Task: estimate the transition-state theory on r2SCAN+rVV10 result for the reaction Si-CH3 + H2 → Si-H + CH4 of one molecule with one Si-CH3 bond in porous organosilica glass (SiCOH) with Me/Si = 2/3 (simulation cell: Si27C18O45H54) (one representative site, d(Si–C) = 1.83 Å, attacked Si bound to 3 O + 1 C, leaving C to 3 H + 1 Si, ∠Si–C–X = 110°, 110°, 112°) (remark: not checked against measurements; the glass is a bond-switching model; other bonds change too; no tunnelling or back reaction).
Answer: log10 prefactor (s⁻¹, incl. ZPE term, 900 °C) 9.0